{"compound": "amorphous Ga-Zn oxide (Ga:Zn = 2:1)", "system": "O atom (bonded to 2 Ga and 1 Zn at 1.83 to 1.94 Å), defect-free, quenched sample 6", "method": "HSE06 on r²SCAN geometries", "remark": "such values missed their lab check; a learned potential made the glass", "nuclear quadrupole coupling constant C_Q of ¹⁷O [MHz]": 5.85}
{"compound": "a-InGaZnO4 cooled at a rate of 3 × 10¹² K/s", "system": "O atom (bonded to 2 In and 2 Zn; 2.76 Å from the defect) at an O vacancy (charge 0; the missing O was bonded to 2 In and 2 Zn; nearest metals In at 1.9 Å, In at 1.9 Å, Zn at 2.2 Å, Zn at 2.3 Å and Ga at 3.4 Å)", "method": "HSE06 on r²SCAN geometries", "remark": "such values missed their lab check; a learned potential made the glass", "nuclear quadrupole coupling constant C_Q of ¹⁷O [MHz]": 2.79}